the gas-phase reaction WO2Me2 → WO2Me + Me by a collision-limit estimate on PBE0-D3(BJ) (remark: not checked against measurements) -> upper-bound log10 k(p→∞) at 200 °C, with k in s⁻¹ -18.8, upper-bound log10 k(p→∞) at 300 °C, with k in s⁻¹ -12.3, upper-bound log10 k(p→∞) at 400 °C, with k in s⁻¹ -7.8
the gas-phase reaction MoCl(OH)4 → Mo(OH)4 + Cl by a collision-limit estimate on r²SCAN-D4//PBE0-D3(BJ) (remark: not checked against measurements) -> upper-bound log10 k(p→∞) at 200 °C, with k in s⁻¹ -20.6, upper-bound log10 k(p→∞) at 300 °C, with k in s⁻¹ -13.9, upper-bound log10 k(p→∞) at 400 °C, with k in s⁻¹ -9.3
gas-phase reaction NbF4(OiPr) → NbF4 + OiPr by a collision-limit estimate on ωB97M-V//PBE0-D3(BJ) (remark: not checked against measurements) -> upper-bound log10 k(p→∞) at 200 °C, with k in s⁻¹ -23.4, upper-bound log10 k(p→∞) at 300 °C, with k in s⁻¹ -15.9, upper-bound log10 k(p→∞) at 400 °C, with k in s⁻¹ -10.7
gas-phase reaction GeH3(OEt) → GeH2(OEt) + H by a collision-limit estimate on ωB97M-V//PBE0-D3(BJ) (remark: not checked against measurements) -> upper-bound log10 k(p→∞) at 200 °C, with k in s⁻¹ -20.9, upper-bound log10 k(p→∞) at 300 °C, with k in s⁻¹ -14.2, upper-bound log10 k(p→∞) at 400 °C, with k in s⁻¹ -9.6
gas-phase reaction Zn(dmamp)2 → Zn(dmamp) + dmamp, dmamp: 1-dimethylamino-2-methyl-2-propoxo by a collision-limit estimate on r²SCAN-D4//PBE0-D3(BJ) (remark: not checked against measurements) -> upper-bound log10 k(p→∞) at 200 °C, with k in s⁻¹ -19.6, upper-bound log10 k(p→∞) at 300 °C, with k in s⁻¹ -12.3, upper-bound log10 k(p→∞) at 400 °C, with k in s⁻¹ -7.2
the gas-phase reaction RhCl(PF3)2 → Rh(PF3)2 + Cl by a collision-limit estimate on r²SCAN-D4//PBE0-D3(BJ) (remark: not checked against measurements) -> upper-bound log10 k(p→∞) at 200 °C, with k in s⁻¹ -24.2, upper-bound log10 k(p→∞) at 300 °C, with k in s⁻¹ -17.0, upper-bound log10 k(p→∞) at 400 °C, with k in s⁻¹ -11.9
gas-phase reaction Zr(OMe)4(NMe3) → Zr(OMe)4 + NMe3 by a collision-limit estimate on r²SCAN-D4//PBE0-D3(BJ) (remark: not checked against measurements) -> upper-bound log10 k(p→∞) at 200 °C, with k in s⁻¹ 9.6, upper-bound log10 k(p→∞) at 300 °C, with k in s⁻¹ 10.9, upper-bound log10 k(p→∞) at 400 °C, with k in s⁻¹ 11.8
the gas-phase reaction YCl3(OH2) → YCl3 + H2O by a collision-limit estimate on CCSD(T)//PBE0-D3(BJ) (remark: not checked against measurements) -> upper-bound log10 k(p→∞) at 200 °C, with k in s⁻¹ 3.5, upper-bound log10 k(p→∞) at 300 °C, with k in s⁻¹ 5.7, upper-bound log10 k(p→∞) at 400 °C, with k in s⁻¹ 7.3
gas-phase reaction SnH3(SiMe3) → SnH3 + SiMe3 by a collision-limit estimate on ωB97M(2)//PBE0-D3(BJ) (remark: not checked against measurements) -> upper-bound log10 k(p→∞) at 200 °C, with k in s⁻¹ -13.8, upper-bound log10 k(p→∞) at 300 °C, with k in s⁻¹ -8.2, upper-bound log10 k(p→∞) at 400 °C, with k in s⁻¹ -4.3
the gas-phase reaction Si(CF3)(OMe)3 → Si(OMe)3 + CF3 by a collision-limit estimate on r²SCAN-D4//PBE0-D3(BJ) (remark: not checked against measurements) -> upper-bound log10 k(p→∞) at 200 °C, with k in s⁻¹ -19.7, upper-bound log10 k(p→∞) at 300 °C, with k in s⁻¹ -12.8, upper-bound log10 k(p→∞) at 400 °C, with k in s⁻¹ -8.0
gas-phase reaction CuCl(CO) → CuCl + CO by a collision-limit estimate on ωB97M(2)//PBE0-D3(BJ) (remark: not checked against measurements) -> upper-bound log10 k(p→∞) at 200 °C, with k in s⁻¹ -4.0, upper-bound log10 k(p→∞) at 300 °C, with k in s⁻¹ -0.3, upper-bound log10 k(p→∞) at 400 °C, with k in s⁻¹ 2.3
gas-phase reaction MoI5 → MoI4 + I by a collision-limit estimate on ωB97M-V//PBE0-D3(BJ) (remark: not checked against measurements; unsure, as CCSD(T) disagrees) -> upper-bound log10 k(p→∞) at 200 °C, with k in s⁻¹ 12.9
gas-phase reaction SbH2(iPr) → SbH2 + iPr by a collision-limit estimate on PBE0-D3(BJ) (remark: not checked against measurements) -> upper-bound log10 k(p→∞) at 200 °C, with k in s⁻¹ -3.7, upper-bound log10 k(p→∞) at 300 °C, with k in s⁻¹ 0.2, upper-bound log10 k(p→∞) at 400 °C, with k in s⁻¹ 2.9
gas-phase reaction CrO → Cr + O by a collision-limit estimate on CCSD(T)//PBE0-D3(BJ) (remark: not checked against measurements; a large T1 diagnostic) -> upper-bound log10 k(p→∞) at 200 °C, with k in s⁻¹ -34.8, upper-bound log10 k(p→∞) at 300 °C, with k in s⁻¹ -26.1, upper-bound log10 k(p→∞) at 400 °C, with k in s⁻¹ -19.9
gas-phase reaction SiMe(OH)3 → Si(OH)3 + Me by a collision-limit estimate on CCSD(T)//PBE0-D3(BJ) (remark: not checked against measurements) -> upper-bound log10 k(p→∞) at 200 °C, with k in s⁻¹ -26.5, upper-bound log10 k(p→∞) at 300 °C, with k in s⁻¹ -18.8, upper-bound log10 k(p→∞) at 400 °C, with k in s⁻¹ -13.3
gas-phase reaction GeMe3I → GeMe3 + I by a collision-limit estimate on ωB97M(2)//PBE0-D3(BJ) (remark: not checked against measurements) -> upper-bound log10 k(p→∞) at 200 °C, with k in s⁻¹ -17.6, upper-bound log10 k(p→∞) at 300 °C, with k in s⁻¹ -11.7, upper-bound log10 k(p→∞) at 400 °C, with k in s⁻¹ -7.5
the gas-phase reaction TaF3 → TaF2 + F by a collision-limit estimate on PBE0-D3(BJ) (remark: not checked against measurements; a ground state's spin is unsure) -> upper-bound log10 k(p→∞) at 200 °C, with k in s⁻¹ -49.0, upper-bound log10 k(p→∞) at 300 °C, with k in s⁻¹ -37.5, upper-bound log10 k(p→∞) at 400 °C, with k in s⁻¹ -29.4
the gas-phase reaction HfF(OMe)3 → Hf(OMe)3 + F by a collision-limit estimate on ωB97M(2)//PBE0-D3(BJ) (remark: not checked against measurements) -> upper-bound log10 k(p→∞) at 200 °C, with k in s⁻¹ -53.5, upper-bound log10 k(p→∞) at 300 °C, with k in s⁻¹ -40.8, upper-bound log10 k(p→∞) at 400 °C, with k in s⁻¹ -31.9
gas-phase reaction [B(OH)3]2 → 2 B(OH)3 by a collision-limit estimate on PBE0-D3(BJ) (remark: not checked against measurements; the dimer is a loose pair) -> upper-bound log10 k(p→∞) at 200 °C, with k in s⁻¹ 12.6
gas-phase reaction CoH(CO)4 → CoH(CO)3 + CO by a collision-limit estimate on r²SCAN-D4//PBE0-D3(BJ) (remark: not checked against measurements) -> upper-bound log10 k(p→∞) at 200 °C, with k in s⁻¹ -1.4, upper-bound log10 k(p→∞) at 300 °C, with k in s⁻¹ 2.0, upper-bound log10 k(p→∞) at 400 °C, with k in s⁻¹ 4.5
the gas-phase reaction Zr(NMe2)3(OH) → Zr(NMe2)2(OH) + NMe2 by a collision-limit estimate on r²SCAN-D4//PBE0-D3(BJ) (remark: not checked against measurements) -> upper-bound log10 k(p→∞) at 200 °C, with k in s⁻¹ -18.5, upper-bound log10 k(p→∞) at 300 °C, with k in s⁻¹ -12.0, upper-bound log10 k(p→∞) at 400 °C, with k in s⁻¹ -7.4
the gas-phase reaction V(tBu)4 → V(tBu)3 + tBu by a collision-limit estimate on ωB97M-V//PBE0-D3(BJ) (remark: not checked against measurements) -> upper-bound log10 k(p→∞) at 200 °C, with k in s⁻¹ 6.4, upper-bound log10 k(p→∞) at 300 °C, with k in s⁻¹ 9.0, upper-bound log10 k(p→∞) at 400 °C, with k in s⁻¹ 10.7
gas-phase reaction CrO2(OtBu)2 → CrO2(OtBu) + OtBu by a collision-limit estimate on ωB97M(2)//PBE0-D3(BJ) (remark: not checked against measurements) -> upper-bound log10 k(p→∞) at 200 °C, with k in s⁻¹ -18.5, upper-bound log10 k(p→∞) at 300 °C, with k in s⁻¹ -11.5, upper-bound log10 k(p→∞) at 400 °C, with k in s⁻¹ -6.6
gas-phase reaction [InH2(OEt)]2 → 2 InH2(OEt) by a collision-limit estimate on ωB97M(2)//PBE0-D3(BJ) (remark: not checked against measurements) -> upper-bound log10 k(p→∞) at 200 °C, with k in s⁻¹ -3.4, upper-bound log10 k(p→∞) at 300 °C, with k in s⁻¹ 0.7, upper-bound log10 k(p→∞) at 400 °C, with k in s⁻¹ 3.6
the gas-phase reaction SnCl2(OMe2) → SnCl2 + Me2O by a collision-limit estimate on ωB97M-V//PBE0-D3(BJ) (remark: not checked against measurements) -> upper-bound log10 k(p→∞) at 200 °C, with k in s⁻¹ 9.6, upper-bound log10 k(p→∞) at 300 °C, with k in s⁻¹ 11.0, upper-bound log10 k(p→∞) at 400 °C, with k in s⁻¹ 11.9
gas-phase reaction InCl2(NCO) → InCl2 + NCO by a collision-limit estimate on ωB97M(2)//PBE0-D3(BJ) (remark: not checked against measurements) -> upper-bound log10 k(p→∞) at 200 °C, with k in s⁻¹ -20.2, upper-bound log10 k(p→∞) at 300 °C, with k in s⁻¹ -13.5, upper-bound log10 k(p→∞) at 400 °C, with k in s⁻¹ -8.7
gas-phase reaction Ba(dmamp)2 → Ba(dmamp) + dmamp, dmamp: 1-dimethylamino-2-methyl-2-propoxo by a collision-limit estimate on ωB97M-V//PBE0-D3(BJ) (remark: not checked against measurements) -> upper-bound log10 k(p→∞) at 200 °C, with k in s⁻¹ -27.0, upper-bound log10 k(p→∞) at 300 °C, with k in s⁻¹ -18.5, upper-bound log10 k(p→∞) at 400 °C, with k in s⁻¹ -12.5
gas-phase reaction CrO3 → CrO2 + O by a collision-limit estimate on r²SCAN-D4//PBE0-D3(BJ) (remark: not checked against measurements) -> upper-bound log10 k(p→∞) at 200 °C, with k in s⁻¹ -35.7, upper-bound log10 k(p→∞) at 300 °C, with k in s⁻¹ -26.3, upper-bound log10 k(p→∞) at 400 °C, with k in s⁻¹ -19.7
gas-phase reaction InH2(OSiMe3) → InH2 + OSiMe3 by a collision-limit estimate on ωB97M(2)//PBE0-D3(BJ) (remark: not checked against measurements) -> upper-bound log10 k(p→∞) at 200 °C, with k in s⁻¹ -27.0, upper-bound log10 k(p→∞) at 300 °C, with k in s⁻¹ -19.1, upper-bound log10 k(p→∞) at 400 °C, with k in s⁻¹ -13.5
gas-phase reaction SnMe3(OtBu) → SnMe3 + OtBu by a collision-limit estimate on ωB97M-V//PBE0-D3(BJ) (remark: not checked against measurements) -> upper-bound log10 k(p→∞) at 200 °C, with k in s⁻¹ -19.1, upper-bound log10 k(p→∞) at 300 °C, with k in s⁻¹ -12.4, upper-bound log10 k(p→∞) at 400 °C, with k in s⁻¹ -7.7
gas-phase reaction Zr(NCO)(NMe2)3 → Zr(NMe2)3 + NCO by a collision-limit estimate on PBE0-D3(BJ) (remark: not checked against measurements) -> upper-bound log10 k(p→∞) at 200 °C, with k in s⁻¹ -38.6, upper-bound log10 k(p→∞) at 300 °C, with k in s⁻¹ -28.6, upper-bound log10 k(p→∞) at 400 °C, with k in s⁻¹ -21.6
gas-phase reaction TiF3Cl → TiF3 + Cl by a collision-limit estimate on ωB97M(2)//PBE0-D3(BJ) (remark: not checked against measurements) -> upper-bound log10 k(p→∞) at 200 °C, with k in s⁻¹ -26.4, upper-bound log10 k(p→∞) at 300 °C, with k in s⁻¹ -18.9, upper-bound log10 k(p→∞) at 400 °C, with k in s⁻¹ -13.6